DFT results

At the GGA-PBEsol level, the (110) facet of O$_{8}$SrV$_{3}$ in #12 (9.3 Å thin film) shows an ionization energy of 4.97 eV.

According to SG4, the point defect Cu$_\text{Rh}$ in YRS (YbRh$_{2}$Si$_{2}$) in #139 (1/10 substitution) (remark: doubtful) has an electronic density of states near the Fermi level (within about 0.4 eV) of 0.422 states/eV per atom.

According to r2SCAN meta-GGA, the neutral point defect V$_\text{O}$ in In$_{2}$La$_{2}$OSc$_{2}$ in #139 (simulation box of 35 atoms) has an average nearest-neighbor outward relaxation at the defect site of 0.106 Å and a largest displacement magnitude among host-lattice atoms of 0.119 Å.

At the r2SCAN meta-GGA level, Ac$_{2}$Bi$_{3}$Li$_{4}$Rb$_{2}$Sb in #8 shows an average volume per atom of 33.4 A^3/atom.

According to HSE06 hybrid DFT, a neutral Zr interstitial in Zr3SnTe8 in P63mc (24-atom cell, from the pure elements) (remark: doubtful: it includes the strain energy of another functional's geometry) has an E$_{f}$ of -3.15 eV.

At the HSE06 hybrid DFT level, a neutral F vacancy (4-fold site) in Li2BF5 in I41/amd (32-atom cell) shows a calculated largest energy gap near the Fermi level of 7.561 eV, a calculated ε(lowest unoccupied) − ε(highest occupied) of 1.459 eV, a total magnetization of the cell of 1 μB and a largest single-site spin moment (m$_{max}$) of 0.019 μB.

At the r²SCAN+rVV10 level, the (110) facet of Al$_{2}$CoCu$_{2}$ in #107 (6.3 Å thin film) shows a magnetic moment per atom of 0.26 μB per atom.

According to DFT-LDA, half-Heusler TiPtGe in F-43m has a modulus of rigidity (Hill average) of 65.62 GPa, a VRH Young's modulus of 175.3 GPa, an elastic modulus C$_{11}$ of 235.4 GPa, an elastic modulus C$_{12}$ of 149.4 GPa, an elastic modulus C$_{44}$ of 87.08 GPa and a Poisson's ratio (Hill) of 0.336.

According to MACE-MPA-0 (machine-learned potential), the neutral point defect Pd$_\text{Hf}$ (6-fold site) in Hf$_{3}$In$_{2}$PdPt$_{2}$Zn in #8 (relative to the pure elements, supercell of 27 atoms) (remark: doubtful: a label or description may not fit the structure that was computed) has an E$_{f}$ of 1.09 eV.

According to HSE06 hybrid DFT, Ga$_{2}$Se$_{5}$ in #87 has an a-axis length of 7.438 Å, a lattice parameter c of 6.460 Å, a crystal density of 4.964 g/cm^3, a mean nearest-neighbor separation of 2.463 Å and a mean nearest-neighbour (NN) distance of selenium for a coordination number of 3 of 2.532 Å.

According to HSE06 hybrid DFT, ordered Cs$_{0.4}$Na$_{0.6}$Br in #12 has a heat of formation of -1.82 eV per atom.

According to vdW-DF2, CsHg$_{2}$SeTe$_{3}$Tl in #1 (remark: doubtful: it includes the strain energy of another functional's geometry) has an alloy formation enthalpy from the I222 parent compounds CsHg$_{2}$TlTe$_{4}$ and CsHg$_{2}$TlSe$_{4}$ of 4.157 meV/atom.